electron-induced loss of a singly charged hydrogen cation from gas-phase CaH2 leaving neutral CaH and 2 free electrons by B2GP-PLYP-D3(BJ)//ωB97X-D3(BJ) (remark: not checked against measurements) → thermochemical reaction threshold ΔE(0 K) 15.98 eV
CH3CH(O)CH2N(CH2)CH2* decomposition to CH3CH(O)CH2NCH2* + CH2* on an Ni-terminated δ-Ni2Si(100) slab with axes labelled so that b < a < c by rev-vdW-DF2 (remark: this method missed its lab check) → energy barrier for the surface reaction from the adsorbed initial state 1.31 eV
zinc-blende ZnS(110), with one H2S for each top Zn, a third of them split into SH and H, reaction S-H* + SiMe3(NMe2) → S-SiMe3* + HNMe2 (first ligand exchange), 1.22 nm² cell by rev-vdW-DF2//r²SCAN+rVV10 (remark: not checked against measurements; the reference surface relaxed to a lower form) → energy of adsorption before reaction, with negative values for bound states -0.42 eV, ΔE_rxn from the separated reactants to the separated products 1.29 eV, reaction energy from separated reactants to separated products, best site found -0.41 eV, energy change from separated reactants to products still adsorbed on the surface 0.88 eV, desorption energy E_des (gaseous product) 0.42 eV
low-density amorphous structure of InGaZnO4 at 5.53 grams per cubic centimetre, In atom (bonded to 5 O; 2.70 Å from the defect) at an O vacancy (charge 0; the missing O was bonded to 3 In and 1 Ga; nearest metals In at 1.5 Å, Ga at 1.8 Å, In at 2.6 Å, In at 2.7 Å and Ga at 3.2 Å) by r²SCAN (remark: not checked against measurements; a learned potential made the glass; includes a lasting rearrangement of the glass; with the core hole its sign may differ) → initial-state chemical shift of the In 1s binding energy from its mean in the defect-free film 0.08 eV, initial-state indium 1s core-electron binding energy minus that of the same atom without the defect 0.23 eV
slab model of the tetragonal HfO2 (101) surface (P42/nmc, free-standing, 5 cation layers), indexed on a 3.6 × 3.6 × 5.2 Å cell, with 4 × (O added as a peroxide) on each face per 45 Å² cell by r²SCAN+rVV10 (remark: not checked against measurements; the film left that phase as it relaxed, and what it became depends on the search; the k-mesh can miss a band edge) → E_vac − E_VBM at the surface with the higher E_vac 7.53 eV, ionization potential (IP) at the face with the lower vacuum level 7.40 eV, EEA on the high-vacuum-level side of the film 3.99 eV, electron affinity (EA) on the lower-vacuum-level side 3.86 eV, calculated energy band gap (counting any surface states) 3.5 eV
surface reaction MoOCl3(ads) + AlH2(ads) → AlH2Cl(ads) + MoOCl2(ads) on Mo(110) by rev-vdW-DF2 (remark: this method missed its lab check; only an estimate, as no saddle converged; further bonds break past the saddle) → activation barrier with respect to the separately adsorbed reactants 0.99 eV
a parallel bilayer of WS2 in AbA BcB stacking, under a vertical pressure of 0.5 GPa, sites lettered from the bottom, anions in capitals by optB86b-vdW (remark: not checked against measurements) → valence band maximum with respect to the top-surface vacuum level -5.515 eV, energy of the conduction band bottom with the top-side vacuum level set to zero -4.109 eV
auricupride (Cu3Au) by RPBE (remark: not checked against measurements) → squared intraband plasma frequency in energy units, ħ²ω_p² 53.7 eV²
Sb substituting for Si at the Σ9 (221)[1-10] symmetric tilt grain boundary in fluorite CoSi2, one solute atom per 1.27 nm² by PBEsol (remark: not checked against measurements) → energy change on moving the solute from a substitutional site in bulk CoSi2 to the most stable segregation site -0.63 eV
aqueous conversion of [Ti(C6H5O3)(OH)3(H2O)] (octahedral, singlet, ligand bound by 1 carbonyl O and 1 phenolic O) to [Ti(C6H5O3)(OH)3] (trigonal bipyramidal, singlet, ligand bound by 1 carbonyl O and 1 phenolic O), balanced by liquid water; ligand, in any protonation state: maltolate by ωB97M-V/SMD//B3LYP-D4 with 12 explicit outer waters and a learned potential's vibrations (remark: not checked against measurements; unsure by about 10 kJ/mol) → ΔG°(25 °C) 9.0 kJ mol⁻¹
second intermediate in the cleavage of the Ti–O bond of the TiO2 cluster model TiF3-OTi(OH)3 by HF2⁻ in aqueous solution, 3 further explicit waters, etchant at 1 mol/L, a path on which the metal first binds the new group; at this point: with the bond whole and a new group other than water on the metal by B3LYP-D4/C-PCM → interatomic distance r(Ti-O) for the bond to the departing group 1.951 Å
Si_S in free-standing monolayer 1T-SnS2 by HSE06 (remark: the same atoms are lower as another defect; not checked against measurements) → formation energy when neutral (from diamond-structure Si and α-S) 3.26 eV
bare TiN(100), reaction Mo(NtBu)2(NMe2)2 → Mo(NtBu)2(NMe2)* + NMe2* (Mo(NtBu)2(NMe2)2 = bis(tert-butylimido)bis(dimethylamido)molybdenum) at a full inhibitor layer of ethanol (bound by EtOH → C2H5O* + ½ H2; 6.7 per nm²), less one molecule per cell,, 1.78 nm² cell, gas at 10 Pa by transition-state theory on r²SCAN+rVV10 (remark: not checked against measurements; with estimated vibrations) → Arrhenius parameter Ea for the rate constant from the adsorbed state at 250 °C 1.75 eV, log10 of the frequency factor for reaction of the adsorbed molecule in s⁻¹ at 250 °C 8.6, log10 of the first-order rate constant for reaction of the adsorbed species, in s⁻¹, at 250 °C -8.3, log10 of the forward rate per site in s⁻¹ at 250 °C, ignoring the reverse reaction -18.1
bare NiAl(110) surface, Cl atom (in Cl2Ga; bonded to Ga) of reacted GaCl3 (split into Cl2Ga (on Al and Ni) and Cl (on Al and Ni)), coverage 1.08 per nm² by PBEsol ΔSCF on r²SCAN+rVV10 geometries (remark: its lab check passed, but had no case like this; other products may be lower) → Cl 2p3/2 core-level binding energy relative to EF (calibrated against one experimental peak) 198.54 eV
cubic Cu (Fm-3m), cleavage fracture on a (111) plane decorated with Si_Cu substitutional defects, 4.52 Si per nm² or 1 per 4 primitive cells of the plane, neutral cell, cut between atomic planes 2.06 Å apart by r²SCAN → unrelaxed W_sep at large separation 2.799 J m⁻²
free-standing (001) slab of polar orthorhombic (Pca21) ZrO2 with 12 cation layers, polar axis c, bare, faces named by its polarization as cut by one-shot HSE06 on r²SCAN+rVV10 orbitals and geometries (remark: not checked against measurements; the film left that phase as it relaxed, and what it became depends on the search) → surface excess energy per unit area relative to the parent crystal, averaged over both sides 1.439 J m⁻², energy measured from that of the bulk P21/c monoclinic structure 262.2 meV per cation
Zn-Zr co-doped wurtzite AlN with 8.33% Zn and 8.33% Zr on the cation sites, (0001) film at -3% biaxial strain, one quasi-random Al40Zn4Zr4N48 cell, single domain by r²SCAN (remark: not checked against measurements) → stiffness tensor element c11 401 GPa, stiffness tensor element c12 179 GPa, stiffness tensor element c13 122 GPa, stiffness tensor element c33 399 GPa, stiffness tensor element c44 88 GPa
gas-phase dissociation FeCpH(CO)2 → FeCpH(CO) + CO by r²SCAN-D4//ωB97X-D3(BJ) (remark: not checked against measurements) → ΔE_diss(0 K) 2.27 eV
clean Ru(0001), reaction [C2H5O]* + Ru(PhEt)(Et-chd) → [C2H5O]Ru(PhEt)* + Et-chd (Ru(PhEt)(Et-chd) = (1-ethyl-1,4-cyclohexadiene)(ethylbenzene)ruthenium) at a full inhibitor layer of ethanol (bound by EtOH → C2H5O* + ½ H2; 5.7 per nm²), less one molecule per cell,, 1.57 nm² cell by r²SCAN+rVV10 (remark: not checked against measurements; a spectator ligand has slipped on or left its metal) → ΔE_rxn (separated reactants → separated products) -0.28 eV
rhombohedral LiNbO3 (lithium niobium oxide) (R3c), LiNbO3-type structure, in tension along [0001], other stresses relaxed by r²SCAN → deformation energy ΔE at 1% strain in tension 0.6 meV/atom, deformation energy ΔE at 2.5% strain in tension 4.1 meV/atom, deformation energy ΔE at 5% strain in tension 16.2 meV/atom, deformation energy ΔE at 7.5% strain in tension 35.5 meV/atom, deformation energy ΔE at 10% strain in tension 61.4 meV/atom
amorphous SiO2 with 4.1 OH groups/nm², surface O atom (bonded to H and Si, and to Al of the adsorbate; donating an H bond to O; 1.5 Å below the adsorbate-free surface's top heavy atom) beside the adsorbed product of the step O-H* + O-AlMe(OiPr)* → (O)2Al(OiPr)* + CH4 (earlier: AlMe2(OiPr) monomer binds at O-H and loses Me as CH4), coverage 0.69 per nm² by PBEsol ΔSCF on r²SCAN+rVV10 geometries (remark: its lab check passed, but had no case like this; one small patch, and a learned potential made the glass; the surface is metastable, as it has a lower form; the product may have lower forms) → EB(O 1s) (adsorbate-free surface E_vac = 0, calibrated to one experimental line) 539.43 eV, ΔEB(O 1s) relative to the substrate line 1.26 eV
reaction Ru(CH3C(CH)C(CH2)CH3)(CO)3* → Ru(CO)3* + CH3C(CH)C(CH2)CH3* on Ru/Si-terminated CsCl-type RuSi(110) by rev-vdW-DF2 (remark: this method puts whole depositions too far uphill) → energy of reaction with all species adsorbed separately -0.38 eV
aqueous Si-Si cleavage reaction between HF and the Si(SiH3)2F-SiH3 cluster model of silicon, 3 further explicit waters, etchant at 1 mol/L, associative path by ωB97M-V/SMD//B3LYP-D4 (remark: this method missed its lab check; the vibrations don't confirm a saddle) → gas-phase electronic contribution to the activation free energy at 25 °C 97.3 kJ mol⁻¹, implicit solvation term in ΔG‡ (25 °C) -52.9 kJ mol⁻¹, zero-point energy contribution to the Gibbs free energy of activation at 25 °C -0.1 kJ mol⁻¹, thermal enthalpy contribution to ΔG‡ at 25 °C 3.2 kJ mol⁻¹, entropic contribution (−TΔS‡) to the Gibbs free energy of activation at 25 °C 42.3 kJ mol⁻¹
H-covered Si(001)-2×1, strained by +1.5% in its plane, reaction H* + H* → H2(g) (recombinative desorption) at the two atoms of one dimer (Si-H and Si-H), 2.44 nm² cell by RPBE//r²SCAN+rVV10 (remark: not checked against measurements) → net reaction energy to the desorbed, separated products 1.86 eV, reaction energy to the adsorbed products, before desorption 1.87 eV, desorption energy E_des (gaseous product) -0.01 eV
gas-phase reaction ZrF4 + NH3 → ZrF3(NH2) + HF by r²SCAN-D4//PBE0-D3(BJ) (remark: not checked against measurements) → reaction enthalpy ΔHr at T = 298 K 115.9 kJ mol⁻¹
gas-phase reaction Sn(GeH3)Cl3 → SnCl3 + GeH3 by ωB97M(2)//PBE0-D3(BJ) → bond-breaking enthalpy at 298 K 264.8 kJ mol⁻¹
gas-phase reaction GaHBr2 → GaHBr + Br by PBE0-D3(BJ) (remark: not checked against measurements) → bond-breaking enthalpy at 298 K 357.9 kJ mol⁻¹, entropy of reaction at 298 K and 1 bar 135 J/(mol K)
the reaction Ta(N(CH3)2)(NH2)* → Ta(NH2)* + N(CH3)2* on N-terminated ε-TaN(10-11) by RPBE//rev-vdW-DF2 → energy barrier for the surface reaction from the adsorbed initial state 1.11 eV
OH adsorbed on Ir(211), 1.09 nm² cell by r²SCAN+rVV10//rev-vdW-DF2 (remark: at best metastable in rev-vdW-DF2) → average formation energy per adsorbate with respect to H2O and H2 gases, 11.0 adsorbates/nm² -0.39 eV
Sr-site-substituted SrTiO3 in the perovskite structure (4 Ba per 8 f.u.), one quasi-random cell, (001) film at +1% biaxial strain, space group Ama2, pseudocubic axes a ≤ b, single domain at 0 K and fixed strain by r²SCAN+rVV10 with PBEsol's Born charges and ε∞ (remark: this method missed its lab check; for one orientation of the dopants; the cell is polar, so this may be a frozen ferroelectric's response; omits the quantum motion that keeps real SrTiO3 non-polar) → avg. static dielectric constant κ 136, out-of-plane static dielectric constant 300, a-axis static dielectric constant 54.3, total (electronic + ionic) dielectric constant along b 54.3, c-axis static dielectric constant 300
NEt3 adsorbed on amorphous Si2N2O with 1.7 NH2, 3.4 OH and 3.4 NH per nm², coverage 0.85 per nm², intact by HSE06-D3//r²SCAN+rVV10 (remark: not checked against measurements; one small patch, and a learned potential made the glass; the surface is metastable, as it has a lower form) → adsorption energy, defined as E(adsorbate/surface) − E(surface) − E(free adsorbate) -0.88 eV
vacant O site near the interface of (001)-oriented monoclinic HfO2 on amorphous SiO2, 0.8 Å into the monoclinic HfO2 from interface 2, at a site bonded to 2 Hf by HSE06 (remark: one site in one model; this method missed its lab check) → trap level Et(+2/+1) above EV of monoclinic HfO2 3.65 eV, ε(+2/+1) below the conduction band minimum of monoclinic HfO2 2.03 eV, (+2/+1) charge transition level above the VBM of amorphous SiO2 4.26 eV, EC − Et (+2/+1, a-SiO2) 3.21 eV, trap level Et(+1/0) above EV of monoclinic HfO2 4.20 eV, ε(+1/0) below the conduction band minimum of monoclinic HfO2 1.48 eV